First-principles data

## rutile SnO2 in P42/mnm, Mg migration by the interstitial mechanism, path: the lowest for long-range travel along one line, charge +2
PBEsol results
remark: not checked against measurements
isotropic activation elastic dipole (saddle minus orientationally averaged initial state, expansion positive): 2.4 eV

## zinc-blende GaP in F-43m, Cu migration by the interstitial mechanism, path: the lowest for long-range travel, charge +1
HSE06 results
remark: not checked against measurements
isotropic activation elastic dipole (saddle minus orientationally averaged initial state, expansion positive): -0.40 eV